Calculated properties

1. Mo adatom on a pseudomorphic monolayer of Ta on Mo(110): RPBE (remark: the same calculation in r2SCAN+rVV10 missed its lab check on metal adatoms; the added element's arrangement is assumed) Ead, free-atom reference (negative for exothermic adsorption) -4.171 eV
2. lone Ru adatom on an Ge-doped Ru(0001) surface (1/4 of top-layer sites substituted): PBEsol (remark: the same calculation in r2SCAN+rVV10 missed its lab check on metal adatoms; the added element's arrangement is assumed) Ead, free-atom reference (negative for exothermic adsorption) -5.880 eV
3. single Ru adatom on W(110) with Mn in a quarter of its top layer: PBEsol (remark: the same calculation in r2SCAN+rVV10 missed its lab check on metal adatoms; the added element's arrangement is assumed) Ead, free-atom reference (negative for exothermic adsorption) -7.562 eV
4. a single P adatom on Cu(100): PBEsol (remark: not checked against measurements) Ead, free-atom reference (negative for exothermic adsorption) -5.029 eV
5. single Cu adatom on Ta(110) with Ir in a quarter of its top layer: PBEsol (remark: the same calculation in r2SCAN+rVV10 missed its lab check on metal adatoms; the added element's arrangement is assumed) Ead, free-atom reference (negative for exothermic adsorption) -3.860 eV
6. single Mo adatom on Co(0001) with Pd in a quarter of its top layer: r2SCAN+rVV10 (remark: this method missed its lab check on metal adatoms; functionals disagree on its spin; the added element's arrangement is assumed) Ead, free-atom reference (negative for exothermic adsorption) -3.617 eV
7. atomic N on single-layer graphene (isolated adatom): rev-vdW-DF2 (remark: not checked against measurements) Ead, free-atom reference (negative for exothermic adsorption) -0.816 eV
8. a single Ir adatom on one layer of pseudomorphic Ir on Rh(111): RPBE (remark: the same calculation in r2SCAN+rVV10 missed its lab check on metal adatoms; the added element's arrangement is assumed) Ead, free-atom reference (negative for exothermic adsorption) -4.829 eV
9. single Cu adatom on one pseudomorphic layer of Ru grown on Ir(111): RPBE (remark: the same calculation in r2SCAN+rVV10 missed its lab check on metal adatoms; the added element's arrangement is assumed) Ead, free-atom reference (negative for exothermic adsorption) -2.888 eV